Simulation summary

V2ZrS4Te2 in No. 164 by DFT (LDA) → calculated VBM–CBM gap 0.00 eV
LiHg2TlO4 in I-42m by DFT-HSE06 → calculated direct band gap 0.491 eV
Ag2S3 in Immm by MGGAC → electronic density of states near the Fermi level (within about 0.2 eV) 0.320 states/eV per atom
intermetallic UCoGa5 in No. 123, biaxially strained by +1.5% in the (001) plane, cell otherwise fixed by r²SCAN+rVV10+SOC → electronic density of states near the Fermi level (within about 0.2 eV) 0.682 states/eV per atom, energy relative to the unstrained structure 6.425 meV per atom, half-trace of the in-plane stress tensor (compression negative) 3.908 GPa